compound, system, functional, remark, result
clean W(110), "Cl atom (bonded to Si, and to W of the surface) of intact adsorbed SiH2Cl2, adsorbed at a surface density of 0.88 × 10¹⁴ per cm²", r2SCAN on r2SCAN+rVV10 geometries, "at best metastable, as a reacted form is lower", "Bader charge of Cl (ground state) -0.71 e; Bader charge of Cl (with the core hole, counting its charge) -0.09 e; adsorbate's gain of Bader electrons with the core hole (which overstates the charge transfer) 0.59"
step MoO2Cl2* + H* -> MoO2Cl* + HCl* on Si-terminated tetragonal MoSi2(112) at 7.3 H per nm² precoverage, 1.24 nm² of surface per periodic cell, r2SCAN+rVV10//rev-vdW-DF2, "the same calculation in rev-vdW-DF2 missed its lab check on clean surfaces' barriers; the surface itself rearranges; the layer rearranges into a higher form than its reference, and a lower one may exist; an adsorbed state may be short-lived; it may split as it lands; the barrier may be far too high, as the path may not begin at the reactant's lowest pose", activation barrier from the separately adsorbed reactants 3.19 eV